First-principles data

compound; symmetry; theory; net spin moment [Bohr magnetons per atom]
ZrTiS4; P2/m; r2SCAN+rVV10; 0.00
Ba3CaBr8; P-43m; r2SCAN+rVV10; 0.00